First-principles data

Calculations on the initial uptake of MoCl5 after the inhibitor (dimethylamino)trimethylsilane (100 Pa; a layer with a one-molecule gap in each cell wherever it stays) on bare Mo(110) versus amorphous SiO2 with 4.1 F per nm² (precursor at 10 Pa) with transition-state theory on rev-vdW-DF2//r²SCAN+rVV10 (no better than guessing on published processes) (remark: this method missed its lab check on sticking probabilities; first steps on ideal surfaces, not a film's selectivity; one patch of a glass that a learned potential made; the limits are for a further step that takes 1 s or no time; the slab has a lower form; this approach missed its lab check on selectivity; uptake on Mo(110) may be too high; uptake on fluorinated SiO2 is rough) yield a lower limit of log10 of the uptake rate on Mo(110) over that on fluorinated SiO2 (250 °C) of 11.5, a lower limit of log10 of the uptake rate on Mo(110) over that on fluorinated SiO2 (400 °C) of 10.1, a lower limit of log10 of the uptake rate on Mo(110) over that on fluorinated SiO2 (550 °C) of 9.1, a upper limit of log10 of the uptake rate on Mo(110) over that on fluorinated SiO2 (250 °C) of 15.2, a upper limit of log10 of the uptake rate on Mo(110) over that on fluorinated SiO2 (400 °C) of 15.8 and a upper limit of log10 of the uptake rate on Mo(110) over that on fluorinated SiO2 (550 °C) of 16.2.